Computed values

zinc-blende GaAs (F-43m), O on As's site next to Si on As's site, charge -1, spin 1/2, about C1 symmetry, nucleus: As with 4 Ga at 2.44 to 2.47 Å, 2.47 Å from the atom with the most spin | DD-PBE0 on HSE06 geometries (remark: this charge is never the stable one) | local spin population from Voronoi analysis 0.051 electrons
monoclinic ZrO2 (P21/c), C on O's site next to Y on Zr's site, charge 0, spin 1/2, on the O site with 3 Zr at a mean 2.09 Å, about C1 symmetry, nucleus: Y with 6 O at 2.17 to 2.36 Å and 1 C at 2.87 Å, part of the defect, 2.87 Å from the atom with the most spin | DD-PBE0 on HSE06 geometries | local spin population from Voronoi analysis 0.002 electrons
diamond-cubic Ge (Fd-3m), Hg on Ge's site, at the measured lattice, charge 0, spin 1, about C3v symmetry, nucleus: Hg with 4 Ge at 2.50 to 2.57 Å, part of the defect and with the most spin | DD-PBE0 on HSE06 geometries (remark: the ground state is unsure; probably depends on the cell's size; sensitive to the k-mesh) | local spin population from Voronoi analysis 0.157 electrons
alpha-alumina (#167), complex of a hafnium dopant on an aluminum site and a silicon dopant on an aluminum site, charge -1, spin 1/2, about C3 symmetry, nucleus: Hf with 6 O at 1.99 to 2.22 Å, part of the defect, 2.66 Å from the atom with the most spin | r2SCAN on HSE06 geometries (remark: this charge is never the stable one) | local spin population from Voronoi analysis 0.042 electrons
cubic Y2O3 (Ia-3), Zr on Y's site, charge 0, spin 1/2, on the Y site with 6 O at a mean 2.28 Å, about C3 symmetry, nucleus: Y with 6 O at 2.24 to 2.34 Å, 3.81 Å from the atom with the most spin, mean of 3 alike | HSE06 hybrid DFT | local spin population from Voronoi analysis 0.050 electrons | s-projected spin magnetization within the atom's PAW sphere 0.001 electrons | integrated p spin density inside the atomic PAW sphere 0.007 electrons | atomic d spin population ρd (PAW sphere) 0.025 electrons | Nf↑ − Nf↓ in the atom's PAW sphere 0.003 electrons
3C-silicon carbide, gallium dopant on a silicon site, 3C polytype, charge 0, spin 1/2, about C3v symmetry, nucleus: C with 4 Si at 1.89 to 1.90 Å, 2.97 Å from the atom with the most spin, mean of 3 alike | r2SCAN on HSE06 geometries | local spin population from Voronoi analysis 0.048 electrons
monoclinic HfO2 (P21/c), Zr on Hf's site next to interstitial N, charge 0, spin 1/2, about C1 symmetry, nucleus: Hf with 7 O at 2.09 to 2.29 Å and 1 N at 2.18 Å, 2.18 Å from the atom with the most spin | PBEsol on HSE06 geometries (remark: this charge is never the stable one) | local spin population from Voronoi analysis 0.001 electrons
diamond cubic silicon, complex of substitutional gold and substitutional tin, charge 0, spin 1/2, about Cs symmetry, nucleus: Si with 4 Si at 2.36 Å, 3.82 Å from the atom with the most spin, mean of 2 alike | DD-PBE0 on HSE06 geometries | local spin population from Voronoi analysis 0.031 electrons
A-type lanthanum oxide, complex of a hafnium dopant on a lanthanum site and a lanthanum vacancy, charge -3, spin 1/2, about C1 symmetry, nucleus: La with 7 O at 2.32 to 2.76 Å, 3.86 Å from the atom with the most spin | DD-PBE0 on HSE06 geometries (remark: not fully relaxed; probably depends on the cell's size) | local spin population from Voronoi analysis 0.005 electrons
zircon-type ZrSiO4, complex of a fluorine dopant on an oxygen site and a nitrogen dopant on an oxygen site, charge -1, spin 1/2, about Cs symmetry, nucleus: Zr with 7 O at 2.15 to 2.32 Å and 1 F at 2.26 Å, with the most spin | PBEsol on HSE06 geometries (remark: this charge is never the stable one) | local spin population from Voronoi analysis 0.501 electrons
2H-aluminum nitride, complex of a native nitrogen interstitial and a native nitrogen interstitial, charge -1, spin 1/2, about C1 symmetry, nucleus: Al with 5 N at 1.90 to 2.00 Å, 1.91 Å from the atom with the most spin | HSE06 hybrid DFT | local spin population from Voronoi analysis 0.007 electrons | s-projected spin magnetization within the atom's PAW sphere 0.001 electrons | integrated p spin density inside the atomic PAW sphere 0.004 electrons | atomic d spin population ρd (PAW sphere) 0.003 electrons
InGaZnO4 (P2/m), Li on Zn's site next to interstitial F, Ga and Zn ordered in rows, charge -1, spin 1/2, about C1 symmetry, nucleus: F with 1 Li at 1.80 Å, 1 Ga at 1.87 Å and 1 Zn at 2.13 Å, part of the defect, 2.19 Å from the atom with the most spin | PBEsol on HSE06 geometries | local spin population from Voronoi analysis 0.083 electrons